Computed values

## Ca4SnSe2S3 in P4/nmm, no. 129
r²SCAN results
shear elastic modulus: 37 GPa
modulus of elasticity in tension: 91 GPa